Simulation summary

Formula & Space group & System & Theory & Result \\
\hline
BaLi₃ & Pmmm & - & PET-OMat-S (machine-learned potential) & Hill-averaged shear modulus GH 6.92 GPa; E_VRH 17.07 GPa; Poisson's ratio (Hill) 0.233; polycrystalline P-wave velocity 3.058 km/s; vt (polycrystal) 1.805 km/s; ΘD (elastic) 189.8 K \\
ordered CsLiTe₀.₇₅Se₀.₂₅ & I4mm & - & PET-MAD-S 1.6 (machine-learned potential) & Hill-averaged shear modulus GH 10.35 GPa; E_VRH 25.85 GPa; stiffness matrix element C11 38.75 GPa; stiffness matrix element C12 1.77 GPa; stiffness matrix element C13 11.37 GPa; stiffness matrix element C33 27.97 GPa \\
CuRhTi₄ & P4/mmm & - & PET-OMat-S (machine-learned potential) & Hill-averaged shear modulus GH 60.40 GPa; E_VRH 157.8 GPa; stiffness matrix element C11 219.4 GPa; stiffness matrix element C12 88.40 GPa; stiffness matrix element C13 114.2 GPa; stiffness matrix element C33 158.2 GPa \\
Al₂AuCuO₄ & P6̄m2 & 1 + 1 superlattice & PET-OMat-S (machine-learned potential) & Hill-averaged shear modulus GH 75.83 GPa; E_VRH 197.9 GPa; maximum zone-centre vibrational frequency of the computational cell 762.3 1/cm; Poisson's ratio (Hill) 0.305; polycrystalline P-wave velocity 6.106 km/s; vt (polycrystal) 3.234 km/s \\